a-GeS2, one H2O molecule, at the TS, bottleneck of one cell, d(center–nearest atom) = 2.45 Å in the unperturbed host, guest–host d_min = 2.22 Å for H···S by r2SCAN+rVV10 (remark: a learned potential made the glass) -> 7th highest harmonic frequency of the guest (host atoms fixed) 240 1/cm, 8th highest harmonic frequency of the guest (host atoms fixed) 160 1/cm